Calculated properties

crystal	symmetry	system	method	result
α-Al2O3	R-3c	vanadium (V, which isn't a vacancy) on Al's site, charge 0, spin 1, about C3 symmetry	PBEsol on HSE06 geometries	total net spin on aluminum atoms 0.03 electrons; total net spin on oxygen atoms 0.18 electrons; total net spin on vanadium atoms 1.78 electrons
aluminum nitride (AlN)	-	complex formed by a gallium-on-aluminum substitution and an yttrium-on-aluminum substitution, defect charge +1, electron spin 1/2, point symmetry ~C1	DD-PBE0 on HSE06 geometries	total net spin on aluminum atoms 0.00 electrons; total net spin on gallium atoms -0.01 electrons; total net spin on nitrogen atoms 0.95 electrons; total net spin on yttrium atoms 0.05 electrons